First-principles data

GeBiSbTe₄ (R3m) was studied in LDA, where its elastic tensor component C13 equals 28.34 GPa, its elastic tensor component C33 equals 55.05 GPa, its elastic tensor component C44 equals 37.37 GPa and its VRH Poisson's ratio equals 0.224.

Fe3PtPd2 (P4/mmm) was studied in PBE, where its elastic tensor component C13 equals 135.4 GPa, its elastic tensor component C33 equals 265.5 GPa, its elastic tensor component C44 equals 100.8 GPa, its maximum spin magnetic moment on a single atom equals 2.969 μ_B, its VRH Poisson's ratio equals 0.300 and its longitudinal wave velocity of the polycrystalline aggregate equals 5.016 km s⁻¹.

ordered Hf₀.₅Zr₀.₅N (P6̄m2) was studied in LDA, where its elastic tensor component C13 equals 148.0 GPa, its elastic tensor component C33 equals 586.4 GPa and its elastic tensor component C44 equals 143.0 GPa.

Within PBE, Zn5S4Te (I-4m2) is found to have an elastic tensor component C13 of 51.29 GPa, an elastic tensor component C33 of 86.50 GPa and an elastic tensor component C44 of 39.28 GPa.

Within PBEsol, ScInGa₂O₆ (scandium indium gallium oxide) (P3̄m1) is found to have an elastic tensor component C13 of 139.2 GPa, an elastic tensor component C33 of 276.4 GPa and an elastic tensor component C44 of 98.32 GPa.

Within PBE, WGeSi (I4mm) is found to have an elastic tensor component C13 of 92.48 GPa, an elastic tensor component C33 of 414.4 GPa and an elastic tensor component C44 of 163.0 GPa.

Ga₆PAs₅ (P3m1) was studied in PBEsol, where its elastic tensor component C13 equals 29.80 GPa, its elastic tensor component C33 equals 160.8 GPa, its elastic tensor component C44 equals 35.83 GPa, its VRH Poisson's ratio equals 0.245 and its Vickers hardness (empirical model) equals 6.679 GPa.

TiSiC₂ (P3m1) was studied in PBEsol, where its elastic tensor component C13 equals 136.7 GPa, its elastic tensor component C33 equals 187.7 GPa, its elastic tensor component C44 equals 71.87 GPa, its VRH Poisson's ratio equals 0.311, its longitudinal wave velocity of the polycrystalline aggregate equals 8.852 km s⁻¹ and its transverse wave speed c_T in a polycrystalline solid equals 4.638 km s⁻¹.